Computed values

Q: What does r²SCAN give for orthorhombic Li4Ba3As4 (Immm, No. 71) (at T = 300 K)?
A: The median free path (heat carriers) is 17 nm, the median speed (heat carriers) is 2.0 km/s and the median lifetime (heat carriers) is 8.2 ps.